Computed values

formula & system & theory & remark & isotropic component of the ¹⁷⁷Hf hyperfine tensor [MHz] & ¹⁷⁷Hf dipolar HFC A$_{dip}$ (A∥ = A$_{iso}$ + 2A_dip) [MHz] \\
\hline
m-hafnia & W$_{Hf}$, charge -1, spin 3/2, about C1 symmetry, nucleus: Hf with 7 O at 2.04 to 2.24 Å, 3.41 Å from the atom with the most spin & r2SCAN on HSE06 geometries & hardly checked against measurements for such a metal; the isotropic part lacks core polarization & 4.68 & 0.11 \\